{"compound": "Fe2PdPt", "space_group": "I-4m2", "method": "PBEsol+SOC", "net magnetization [μB/atom]": 1.64}
{"compound": "Co3Si", "space_group": "P6_3/mmc, No. 194", "system": "uniaxial [0001] strain of -1.2%", "method": "HSE06 hybrid DFT", "V/N [Å³ per atom]": 9.9}
{"compound": "La2TeSeHF", "space_group": "Imm2, No. 44", "method": "PET-MAD-S 1.6 (machine-learned potential)", "modulus of rigidity (Hill average) [GPa]": 37.43, "isotropic Young's modulus in the Voigt–Reuss–Hill (VRH) scheme [GPa]": 95.21, "highest Γ-point phonon frequency of the simulation cell [1/cm]": 865.8, "alloy formation enthalpy from the P-6m2 parent compounds La2TeSeH2 and La2TeSeF2 [meV per atom]": 5.491, "Poisson's ratio (Hill)": 0.272, "isotropic aggregate V_P [km s⁻¹]": 4.369}
{"compound": "TaIr5", "space_group": "C2/m, No. 12", "system": "at the lattice parameters of TaPt5", "method": "r2SCAN meta-GGA", "average nearest-neighbour interatomic distance [angstrom]": 2.757, "average nearest-neighbor distance at the 12-coordinate Ir site [angstrom]": 2.801}